Calculated properties

We ran DFT (r2SCAN) on Hf1 Se6 Sn1 Zr1 (P3m1) and found that its density of states N(E) averaged over approximately EF ± 0.2 eV is 0.344 states/eV per atom.

We ran DFT (PBEsol) on a 2D sheet of Bi2 Br1 Cl1 O2 (-1% in-plane biaxial strain) and found that its softest optical mode frequency at q = 0 (negative if unstable) is 71.40 cm⁻¹.